- Y3La5O8H8 [P-4m2]: GGA-PBE ΔHf -2.22 eV atom⁻¹
- MnZnTe2 [P312]: GGA-PBE (remark: not the ground state) ΔHf -0.12 eV atom⁻¹